{"compound": "H2O adsorbed on the MeCp-precovered Ir(211) surface (1.6 MeCp/nm²)", "system": "1.82 nm² cell", "method": "r²SCAN+rVV10//rev-vdW-DF2", "remark": "the same calculation in rev-vdW-DF2 missed its lab check on clean surfaces; the clean surface's cell may differ in width", "coverage-induced change in adsorption energy from the clean surface (positive if weaker) [eV]": 0.10}